Within DFT-r2SCAN, ordered Hf1.5Zr0.5CSb (P3m1, trigonal) is found to have a bare intraband plasma frequency ħω_p of 4.98 eV, a lowest unscreened intraband plasma energy over electric-field directions of 3.79 eV, a lowest plasmon frequency of 18.76 eV, a plasmonic figure of merit −ε′/ε″ at 633 nm of 0.24, an opaque-surface solar absorptance α_sol of 43 % and a visible transmittance T_vis at a film thickness of 10 nm of 32 %. Within DFT-r2SCAN, Li4Nd3Ge4 (Immm, orthorhombic) is found to have a bare intraband plasma frequency ħω_p of 2.72 eV, a lowest unscreened intraband plasma energy over electric-field directions of 2.20 eV, a lowest plasmon frequency of 14.12 eV, an opaque-surface solar absorptance α_sol of 54 %, a visible transmittance T_vis at a film thickness of 10 nm of 29 % and a spectral width of the hyperbolic regime of 0.00 eV. MgCu4 (I4/m, tetragonal) was studied in DFT-r2SCAN, where its bare intraband plasma frequency ħω_p equals 8.36 eV, its lowest plasmon frequency equals 10.19 eV, its plasmonic figure of merit −ε′/ε″ at 633 nm equals 3.5, its opaque-surface solar absorptance α_sol equals 19 %, its visible transmittance T_vis at a film thickness of 10 nm equals 50 % and its spectral width of the hyperbolic regime equals 0.00 eV. Within DFT-r2SCAN, Ce2IrIn8 (P4/mmm, tetragonal) is found to have a bare intraband plasma frequency ħω_p of 3.37 eV, a lowest unscreened intraband plasma energy over electric-field directions of 2.18 eV, a plasmonic figure of merit −ε′/ε″ at 633 nm of 0.23, an opaque-surface solar absorptance α_sol of 38 %, a visible transmittance T_vis at a film thickness of 10 nm of 22 % and a mean imaginary part of the interband dielectric function from 800 to 2500 nm of 42.